At the r²SCAN+D4 level, SiICl2 (C2/m) shows an E_f of -1.03 eV per atom.

According to r²SCAN+D4, Bi₃AlO₆ (R3̄) has an E_f of -1.73 eV per atom.

According to r²SCAN, NaCo3Se6 (Cm) has an E_f of -0.45 eV per atom.

According to r²SCAN+rVV10, PaI3 (P63/mmc) has an E_f of -1.04 eV per atom.